With GGA-PBEsol, we obtain for BiSbMnFeO₆ (R3, No. 146) an E_f of -1.38 eV/atom.

With GGA-PBEsol, we obtain for PdNi₃Pt₄Fe₄ (P1, No. 1) (remark: doubtful: it includes the strain energy of another functional's geometry) an E_f of -0.10 eV/atom.

With GGA-PBEsol, we obtain for CsRbNaScF6 (F-43m) an E_f of -3.34 eV/atom.

Calculations on InPtLu (P6̄2m, No. 189) with GGA-PBE yield an E_f of -0.95 eV/atom.

With PET-OMat-S+D3(BJ) (machine-learned potential), we obtain for Zn₂CdTe₃ (P3m1, No. 156) an E_f of -0.36 eV/atom.

With MACE-MPA-0 (machine-learned potential), we obtain for CdZnCa₁₀O₁₂ (C2/m, No. 12) an E_f of -2.79 eV/atom.

Calculations on WMoO6 (Imma) with vdW-DF-cx yield an E_f of -2.15 eV/atom.

Calculations on Fe₄AsP (P4mm, No. 99) with revPBE (remark: not the ground state; doubtful: it includes the strain energy of another functional's geometry) yield an E_f of -0.12 eV/atom.

Calculations on V₃NbTa₂N₆ (P31m, No. 157) with PET-MAD-S 1.6 (machine-learned potential) yield an E_f of -1.00 eV/atom.

Calculations on NiPt₂CoSi₂ (R3m, No. 160) with r²SCAN yield an E_f of -0.49 eV/atom.

Calculations on Ta₂LiNaO₆ (R3, No. 146) with GGA-PBE yield an E_f of -2.66 eV/atom.

Calculations on W₅S₄Se₂Te₄ (Cm, No. 8) with PET-OMat-S+D3(BJ) (machine-learned potential) yield an E_f of -0.50 eV/atom.